Computed values

Q: What does r2SCAN give for orthorhombic ordered Sn$_{0.5}$Ge$_{0.5}$O$_2$ in Cmmm?
A: The theoretical density is 6.62 g/cm³, the energy relative to the most stable decomposition products is 51 meV per atom and the cohesive energy of the solid is 4.88 eV atom⁻¹.